Computed values

crystal & symmetry & case & method & formation energy of the ionised germanium dopant for a Fermi level at the conduction band edge [eV] \\
\hline
Mg3In2Sn3As8 & P-42m & Ge on In's site & derived from HSE06, and from a hydrogen-like model (on r2SCAN+rVV10's band mass), and from the study of a defect (r2SCAN+rVV10, against HSE06's band edges) & -0.19 \\